Formula  Space group  Method  Result
WNi2  Immm, no. 71  GGA-PBEsol  near-Fermi-level density of states (DOS, window half-width ≈ 0.4 eV) 0.604 states/eV per atom
La2AuGe  P4/mmm, no. 123  MACE-MPA-0 (machine-learned potential)  E_f -0.8 eV/atom